DFT results

Crystal; Symmetry; Case; Theory; Remark; Result; measured
KLi2AcBi2; P-3m1; -; r²SCAN; -; me* 0.61 mₑ; -
Sn2PtS4Se2; -; neutral Sn vacancy (next to 3 S and 3 Se) in a sheet, cell size N_atoms = 27; r²SCAN; doubtful; E_vac − E_CBM 5.4 eV; -
Pd5BiSe2; I4/mmm; -; rVV10; -; bulk modulus B 47 GPa; -
FeNiZn2; P4mm; Os-on-Fe substitution, 1 in every 8 substituted; r²SCAN; -; "lattice parameter a 2.627 Å; length of lattice vector c 7.205 Å; average distance from the impurity site to the 12 nearest atoms 2.593 Å; volume change per atom 0.523 %"; -
CaPt2AlSi; P4/nmm; (100) surface plane, t_film = 16.5 Å; optB88-vdW; -; density of states within about 0.2 eV of the Fermi energy 0.515 states/eV per atom; -
Rh2NiAl; Fm-3m; (110) surface plane, t_film = 4.2 Å; LDA; -; "density of states within about 0.2 eV of the Fermi energy 1.417 states/eV per atom; electron spin polarization in an energy window around EF -33.73 %; largest atomic spin magnetic moment 0.725 μB"; -
MgAuSb; F-43m; (110) surface, 13.7 Å film; r²SCAN; -; surface energy σ 0.7 J/m^2; -
Y3As2Bi; P-3m1; (10-10) surface plane, t_film = 3.6 Å; r²SCAN+SOC; doubtful: so small a gap may close between the k-points; calculated E_gap 0.0 eV; -
LiAgHgBr4; I-4; -; GGA-PBEsol; -; atomic volume 29 Å³ per atom; -
ordered ZrBr2.5Cl0.5; Amm2; Ti-on-Zr substitution, 1 in every 8 substituted; r²SCAN+D3(BJ); -; ΔE_sub 0.4 eV; -
RuIrO4; I41md; (110) surface plane, t_film = 4.5 Å; HSE; -; calculated E_gap 0.0 eV; -
Ta2NbWRu2; Cmmm; -; PET-OMAD-S (machine-learned potential); -; lowest q = 0 optical phonon frequency ν_opt (minus sign if imaginary) 105.8 cm⁻¹; -
Ti2Ni3Cu; P-3m1; neutral Ni antisite on the Ti site, 36-atom supercell, referenced to the pure elements; HSE; doubtful: it includes the strain energy of another functional's geometry; formation energy E_f 0.2 eV; -
KAg3Te2; C2/m; (110) surface plane, t_film = 13.0 Å; r²SCAN; -; E_vac − E_CBM 3.2 eV; -
TaCo3; P63/mmc; -; r²SCAN; -; "lattice parameter a 5.114 Å; length of lattice vector c 4.115 Å; ρ 12.74 g/cc; mean distance to the closest neighbouring atom 2.456 Å; smallest interatomic separation 2.422 Å"; TaCo3 (α, Cu3Au type, Pm-3m): density 12.25 g/cm³ (X-ray density, metastable phase, X-ray diffraction)
Ca2NF; Fd-3m; (001) surface plane, t_film = 9.9 Å; HSE; -; E_vac − E_VBM 3.4 eV; -